Computed values

Within GFN1-xTB (tight binding), ordered WS$_{1.25}$Se$_{0.75}$ [#156] (P = 1.5 GPa) is found to have a lowest zone-centre optic mode frequency (negative when imaginary) of 18.64 cm⁻¹.
Within DFT (PBEsol), Au$_{2}$SbSi [#166] is found to have a lowest zone-centre optic mode frequency (negative when imaginary) of 87.36 cm⁻¹.
CuNiSi$_{2}$Zr [#119] (-1.2% [100] uniaxial strain) was studied in r2SCAN meta-GGA, where its lowest zone-centre optic mode frequency (negative when imaginary) equals 165.3 cm⁻¹.
LaYPdZn [Amm2] was studied in DFT (PBEsol), where its lowest zone-centre optic mode frequency (negative when imaginary) equals 73.25 cm⁻¹, its electron-phonon coupling constant λ equals 0.731 and its electron mean free path at 300 K equals 2.027 nm.
Cl$_{4}$Na$_{2}$O$_{2}$Ru [#139] was studied in DFT (PBEsol) (remark: doubtful: two programs disagree under PBEsol), where its lowest zone-centre optic mode frequency (negative when imaginary) equals -91.33 cm⁻¹.
Within MACE-MPA-0 (machine-learned potential), orthorhombic Al<sub>2</sub>In<sub>2</sub>BiAsSb<sub>2</sub> [Fmm2, #42] is found to have a lowest zone-centre optic mode frequency (negative when imaginary) of 51.00 cm⁻¹.
Within r2SCAN+rVV10, GeSn2S2Se4 [P3m1] (on the lattice of NbSn2S2Se4) is found to have a lowest zone-centre optic mode frequency (negative when imaginary) of 19.94 cm⁻¹.
GePt$_{2}$ [#194] was studied in HSE06 hybrid DFT, where its lowest zone-centre optic mode frequency (negative when imaginary) equals -118.1 cm⁻¹.
LiPbRhTi [#216] was studied in AM05, where its lowest zone-centre optic mode frequency (negative when imaginary) equals 161.1 cm⁻¹, its orientationally averaged electronic relative permittivity ε$_{r}$,∞ equals 22.68, its isotropically averaged refractive index n(λ → ∞) equals 4.763 and its signed birefringence (n$_{ε}$ − n$_{ω}$) equals 0.000.
ordered Hf$_{0.5}$Zr$_{1.5}$GeN [#156] was studied in DFT (PBEsol), where its lowest zone-centre optic mode frequency (negative when imaginary) equals 74.97 cm⁻¹, its phonon-limited basal-plane resistivity at 300 K equals 15.11 μΩ cm, its 300 K lattice-scattering resistivity along c equals 36.73 μΩ cm, its electron-phonon coupling constant λ equals 0.513 and its electron mean free path at 300 K equals 6.162 nm.
Within SevenNet-0 (machine-learned potential), TaNbMo [Imma] is found to have a lowest zone-centre optic mode frequency (negative when imaginary) of 50.32 cm⁻¹.
nickel dioxide [#186] (under biaxial strain of +1.5% in the (0001) plane) was studied in HSE06+D3, where its lowest zone-centre optic mode frequency (negative when imaginary) equals 30.63 cm⁻¹.
Within r2SCAN meta-GGA, InLaLi$_{2}$O$_{4}$ [#121] is found to have a lowest zone-centre optic mode frequency (negative when imaginary) of 153.9 cm⁻¹, an orientationally averaged electronic relative permittivity ε$_{r}$,∞ of 4.005, an isotropically averaged refractive index n(λ → ∞) of 2.001 and a signed birefringence (n$_{ε}$ − n$_{ω}$) of 0.010.
Within DFT (PBEsol), Al$_{2}$BGa$_{2}$P$_{5}$ [#160] (keeping the Ga$_{2}$Al$_{2}$BAs$_{5}$ lattice) is found to have a lowest zone-centre optic mode frequency (negative when imaginary) of 60.33 cm⁻¹.
Within HSE06 hybrid DFT, Ga$_{2}$Zr [#63] is found to have a lowest zone-centre optic mode frequency (negative when imaginary) of 68.22 cm⁻¹.
Be$_{4}$NaSb$_{3}$ [#166] was studied in DFT (PBEsol), where its lowest zone-centre optic mode frequency (negative when imaginary) equals -41.30 cm⁻¹.
Experimentally, Mg2GeO4 (spinel, Fd-3m) has a refractive index of 1.768 (at 589 nm). magnesium orthogermanate [#74] was studied in DFT (PBEsol), where its lowest zone-centre optic mode frequency (negative when imaginary) equals 151.3 cm⁻¹, its orientationally averaged electronic relative permittivity ε$_{r}$,∞ equals 3.444 and its isotropically averaged refractive index n(λ → ∞) equals 1.856.
Within PET-MAD-S 1.6+D3(BJ) (machine-learned potential), AgCuGa2Te3S [Cm] (+3% biaxial strain in the (001) plane, other dimensions held) is found to have a lowest zone-centre optic mode frequency (negative when imaginary) of 53.25 cm⁻¹.
Within DFT (PBEsol), Bi$_{12}$O$_{20}$Sn [#197] (-3.6% [111] uniaxial strain) is found to have a lowest zone-centre optic mode frequency (negative when imaginary) of 44.87 cm⁻¹.
AlNbRu [#63] was studied in DFT (PBEsol), where its lowest zone-centre optic mode frequency (negative when imaginary) equals 98.57 cm⁻¹, its electron-phonon coupling constant λ equals 0.724 and its electron mean free path at 300 K equals 4.060 nm.
Within DFT (PBEsol), GaInN$_{4}$SnZn [#6] is found to have a lowest zone-centre optic mode frequency (negative when imaginary) of 97.45 cm⁻¹.
SSe$_{5}$Sn$_{3}$ [#156] was studied in rVV10, where its lowest zone-centre optic mode frequency (negative when imaginary) equals 20.74 cm⁻¹.
bismuth sulfoiodide [#156] was studied in DFT-LDA, where its lowest zone-centre optic mode frequency (negative when imaginary) equals 72.71 cm⁻¹.
Within HSE06 hybrid DFT, Cd3SnSeTe3 [P4/mmm] is found to have a lowest zone-centre optic mode frequency (negative when imaginary) of -58.25 cm⁻¹.